Crystal	System	Method	Remark	Result
In-Ga-O in the amorphous phase (In:Ga at. ratio 1:2)	O atom (bonded to 3 In and 1 Ga; 3.24 Å from the defect) at interstitial H (charge -1; as a hydroxyl; nearest metals In at 2.5 Å, In at 2.5 Å, Ga at 2.5 Å, Ga at 2.6 Å and In at 2.6 Å)	HSE06 on r2SCAN geometries	such values missed their lab check; a learned potential made the glass; metals trap two of the electrons, and in HSE06 such forms are almost never as stable as charge +1; the sign means little, as η is near 1	¹⁷O NMR quadrupolar coupling parameter C_Q -3.73 MHz
MoCl5 adsorbed on the Mo(110) surface precovered with 14.3 × 10^14 Al atoms/cm²	simulation cell of 1.12 nm² in the surface plane	r2SCAN+rVV10//rev-vdW-DF2	the same calculation in rev-vdW-DF2 missed its lab check on clean surfaces; it may split as it lands	adsorption energy E_ads (negative = bound) -4.81 eV